{"compound": "Sc5PSe4", "space_group": "I4/m", "system": "uniaxially strained by +0.8% along [100]", "method": "r²SCAN", "density of states within about 0.2 eV of the Fermi level [states/eV per atom]": 0.465, "energy relative to the unstrained cell [meV/atom]": 0.482, "uniaxial stress, positive in tension [GPa]": 1.032}
{"compound": "Nb2TaSiGe5", "space_group": "C2", "system": "+1.2% isotropic strain within the (001) plane", "method": "HSE06", "calculated band gap [eV]": 0.00}
{"compound": "V2Se3Te", "space_group": "R3m", "method": "r²SCAN+rVV10", "calculated band gap [eV]": 0.00}
{"compound": "SbSeO", "space_group": "I4/mmm", "method": "mBEEF", "formation energy [eV per atom]": -0.65}
{"compound": "C6H3F3", "space_group": "C2/c", "method": "rVV10", "remark": "doubtful", "hole mass (harmonic mean over directions) [m_e]": 4.935}
{"compound": "In2Ga2SeTe3", "space_group": "R3m", "system": "-3.6% biaxial strain in the (0001) plane", "method": "PBEsol", "remark": "doubtful", "density of states within about 0.2 eV of the Fermi level [states/eV per atom]": 0.370, "energy relative to the unstrained cell [meV/atom]": 15.73}
{"compound": "K2RbAsF6", "space_group": "Fm-3m", "method": "evGW@r²SCAN", "calculated smallest direct gap [eV]": 7.494, "median energy of the optical transitions [eV]": 14.75}
{"compound": "NbWMoSe6", "space_group": "Cm", "system": "-3% isotropic strain within the (010) plane", "method": "r²SCAN+D3(BJ)", "density of states within about 0.2 eV of the Fermi level [states/eV per atom]": 0.392, "energy relative to the unstrained cell [meV/atom]": 15.41, "mean in-plane stress, positive in tension [GPa]": -4.189}
{"compound": "CoPt2Pd5", "space_group": "I4/mmm", "system": "spins ferromagnetic", "method": "r²SCAN", "lattice constant a [Å]": 3.869, "lattice constant c [Å]": 15.70, "density [g/cm³]": 13.87, "mean distance to the nearest neighbour [Å]": 2.714}
{"compound": "Ca4N2HCl", "space_group": "R-3m", "system": "on the lattice of Sr4N2HCl", "method": "evGW0@r²SCAN", "calculated smallest direct gap [eV]": 3.343}
{"compound": "V2Ir3Zn", "space_group": "P4/mmm", "method": "PBEsol", "formation energy [eV per atom]": -0.44}
{"compound": "Cd7BeS6Se2", "space_group": "P3m1", "method": "r²SCAN", "hole mass (harmonic mean over directions) [m_e]": 0.474}
{"compound": "SrVSb2", "space_group": "R-3m", "method": "MACE-MPA-0 (machine-learned potential)", "remark": "doubtful: it relaxed to a cell whose proportions differ from the given one's by over 8%", "lowest optical phonon at the zone centre (negative if imaginary) [cm⁻¹]": 104.1}
{"compound": "MgPb2ZnTe4", "space_group": "R3m", "method": "LDA", "remark": "doubtful: the gap is so narrow that the bands may be crossed or inverted", "calculated band gap [eV]": 0.10}
{"compound": "Mg2Cd3ZnO6", "space_group": "P2/m", "system": "-1.5% uniaxial strain along [010], other dimensions held", "method": "PBE0@PBE", "calculated band gap [eV]": 2.27}
{"compound": "LiZrIrSi", "space_group": "F-43m", "method": "RPA@r²SCAN", "formation energy [eV per atom]": -0.81}